First-principles data

We ran PET-OMAD-S (machine-learned potential) on Pt8VTa (No. 65) and found that its frequency of the lowest Γ-point optical mode (negative values denote imaginary frequencies) is 56.79 1/cm.
We ran PET-OMAD-S (machine-learned potential) on Bi3Rh4Ti4As (No. 215) and found that its frequency of the lowest Γ-point optical mode (negative values denote imaginary frequencies) is 74.35 1/cm.